Computed values

Q: What does HSE06 give for Si on Ga's site with added H near the interface of pseudomorphic Al0.25Ga0.75N on GaN(0001) (3.6 Å into the GaN from interface 1, the Ga face, (0001), of GaN against Al0.25Ga0.75N) (remark: one site in one model)?
A: The net spin moment (charge state 0) is 0.00 μB.

Task: estimate the LAK on r²SCAN geometries result for an In atom (with a share of the trapped electrons; neighbours O at 2.15, 2.23, 2.26, 2.29 and 2.33 Å; nearest metal In at 3.05 Å; 2.22 Å from the defect) at an O vacancy holding one H (charge -1; as H on metal; the missing O was bonded to 4 In; nearest metals In at 1.9 Å, In at 2.2 Å, In at 2.4 Å, In at 2.4 Å and In at 3.4 Å) in amorphous In2O3 (remark: such values missed their lab check, which had only other elements; a learned potential made the glass; it may ionize in a larger cell; metals trap two of the electrons, and in HSE06 such forms are almost never as stable as charge +1; includes a lasting rearrangement of the glass; the sign means little, as η is near 1).
Answer: quadrupole coupling C_Q of ¹¹⁵In 150 MHz and field-gradient asymmetry η 0.82

Task: estimate the rev-vdW-DF2 result for the reaction Sc(MeCp)* → Sc(cyclo[C(CH2)CHCHCHCH])* + H* on Sc/Si-terminated ScSi(010) (axes c < a < b) (remark: this method puts whole depositions too far uphill).
Answer: reaction energy (each species adsorbed separately) -0.34 eV

Task: estimate the PBEsol on HSE06 geometries result for interstitial Co in α-Al2O3 (R-3c) (charge 0, spin 1/2, about C1 symmetry, nucleus: Al with 6 O at 1.89 to 1.95 Å, 2.31 Å from the atom with the most spin) (remark: this charge is never the stable one; the isotropic part lacks core polarization).
Answer: isotropic ²⁷Al hyperfine coupling a -13.0 MHz and axial ²⁷Al hyperfine coupling b (A∥ = a + 2b) 1.15 MHz

Q: What does HSE06 on r²SCAN geometries give for a Ga atom (bonded to 4 O; 3.72 Å from the defect) at an O vacancy holding one H (charge +1; as H on metal; the missing O was bonded to 3 In and 1 Ga; nearest metals In at 2.0 Å, In at 2.1 Å, Ga at 2.1 Å, In at 2.7 Å and Ga at 3.7 Å) in non-crystalline In-Ga oxide of metal composition In:Ga = 3:1 (remark: such values missed their lab check; a learned potential made the glass; the sign means little, as η is near 1)?
A: The quadrupole coupling C_Q of ⁷¹Ga is 23.6 MHz.

Task: estimate the r²SCAN+rVV10 result for 3-atom Co cluster on α-SiO₂(101) (cristobalite) with a surface Cl density of 4.9 nm⁻² (putative global minimum, unreacted with the surface) (remark: this method missed its lab check; an atom lies within the surface; may include a change of the surface itself; rests on an intact structure that is metastable against reacting with the surface).
Answer: binding energy per atom against isolated adatoms (positive if bound) 1.03 eV and energy to detach one atom as an isolated adatom 1.78 eV

Task: estimate the DD-RSH-CAM result for a Nᵢ center in zinc-blende InP.
Answer: distance from the N atom to its nearest neighbour, P (charge +2) 1.63 Å

Q: What does LAK on r²SCAN geometries give for an O atom (bonded to 1 Ga and 2 Zn at 1.80 to 1.97 Å) in amorphous Ga-Zn oxide (Ga:Zn = 2:1) (defect-free, quenched sample 7) (remark: such values missed their lab check; a learned potential made the glass)?
A: The quadrupole coupling C_Q of ¹⁷O is 3.99 MHz.